optPBE-vdW run on Cr1 N4 V2 W1 [Cmmm] finished: volume = 9.4 Å³/atom
rev-vdW-DF2 run on Ag1 Te4 W2 [P3m1] finished: DOS near EF (about ±0.2 eV) = 0.194 states/eV per atom
r²SCAN run on Cu2GeTe3 [Immm] finished: volume = 22.1 Å³/atom
HSE06 run on Heusler Co2FeIn [Fm-3m] finished: elastic stiffness coefficient c44 = 90.29 GPa, maximum spin magnetic moment on a single atom = 3.375 Bohr magnetons, polycrystalline Poisson's ratio ν (Hill average) = 0.241, longitudinal wave velocity of the polycrystalline aggregate = 4.908 km/s, vt (polycrystal) = 2.868 km/s, Debye temperature (elastic) = 390.0 K